Calculated properties

vdW-DF-cx run on Y4N2STe2 in C2/m, (010) surface, 7.9 Å film finished: electron affinity χ = 2.79 eV
DFT-HSE06 run on orthorhombic SrMoO4(100) in Cmcm, 3.8 Å slab finished: electron affinity χ = 2.30 eV
SG4 run on AgAlO2 in P63/mmc, (10-10) surface, 5.0 Å film finished: electron affinity χ = 3.74 eV
DFT-PBEsol run on SrSnS2 in P21/m, (010) surface, 10.4 Å film finished: electron affinity χ = 3.26 eV
DFT-HSE06 run on monoclinic K2S2O5(010) in P2_1/m, 9.2 Å slab finished: electron affinity χ = 1.94 eV
r²SCAN+D3(BJ) run on ScInS3 in P21/m, sheet, 1 layer finished: electron affinity χ = 4.57 eV
r²SCAN+D3(BJ) run on LiMgCl2Br in P21/m, (010) surface, 9.4 Å film finished: electron affinity χ = 1.86 eV
DFT-r2SCAN run on monoclinic ordered SnS1.5Se0.5 in Cm, isolated sheet, 2-layer (remark: doubtful) finished: electron affinity χ = 5.41 eV
optPBE-vdW run on rhombohedral SiSbTe3 in R-3, isolated sheet, 1-layer slab finished: electron affinity χ = 4.17 eV
rVV10 run on monoclinic NbMoS3Se in Cm, isolated sheet, 1-layer slab finished: electron affinity χ = 5.83 eV
DFT-r2SCAN run on TaAlN2 in P3m1, (11-20) surface, 4.7 Å film finished: electron affinity χ = 3.16 eV
optB88-vdW run on LuO2 in C2/m, (010) surface, 5.3 Å film finished: electron affinity χ = 2.02 eV
DFT-PBEsol run on trigonal Sr2MgS3(10-10) in P-3m1, 3.5 Å slab finished: electron affinity χ = 2.85 eV
rVV10 run on monoclinic SnGeS2Se2 in P2_1/m, isolated sheet, 2-layer finished: electron affinity χ = 5.73 eV
DFT-PBEsol run on trigonal HgSnS(11-20) in P3m1, 7.9 Å slab finished: electron affinity χ = 3.98 eV
DFT-r2SCAN run on tetragonal Rb2HgGeSe4(100) in I-4, 3.9 Å slab finished: electron affinity χ = 3.64 eV
DFT-PBEsol run on Ge2SSe, neutral Se vacancy in a sheet, 32-atom cell finished: electron affinity χ = 3.80 eV
DFT-PBEsol run on monoclinic MgSbSe2I(100) in C2/m, 6.6 Å slab finished: electron affinity χ = 4.55 eV
DFT-HSE06 run on monoclinic ordered GaP0.5As0.5(010) in P2_1/m, 13.7 Å slab finished: electron affinity χ = 4.14 eV
DFT-HSE06 run on monoclinic Rb2Te5(001) in C2/m, 15.3 Å slab finished: electron affinity χ = 2.69 eV
rev-vdW-DF2 run on hexagonal ordered AgBr0.5I0.5 in P6_3mc, isolated sheet, 3-layer (remark: doubtful) finished: electron affinity χ = 5.41 eV
WC run on As2Te3, isolated sheet finished: electron affinity χ = 4.27 eV
DFT (LDA) run on ZrS2, isolated sheet finished: electron affinity χ = 5.43 eV
optB86b-vdW run on MgCu2Se2 in R-3m, (11-20) surface, 15.7 Å film finished: electron affinity χ = 4.64 eV